Compound  Case  Method  Remark  Computed average position of the impurity-derived gap band with respect to the valence band top [eV]  Computed lower edge of the impurity band (IB) in the bandgap relative to E_V [eV]  Computed in-gap impurity band top (VBM = 0) [eV]  Fractional occupation of the impurity band in the band gap [%]  Fraction of the in-gap impurity band localized on O [%]  Proportion of the impurity-induced gap states on the oxygen atom's nearest neighbours [%]
P-site-doped InP (F-43m) with 7.3×10²⁰ O atoms per cm³ (3.7% of that sublattice)  periodically repeated neutral impurity, at the pure host's r2SCAN+rVV10 lattice constants, SOC not included  r2SCAN  not checked against measurements; its carriers are neither clearly free nor bound  0.98  0.09  1.32  50  7  41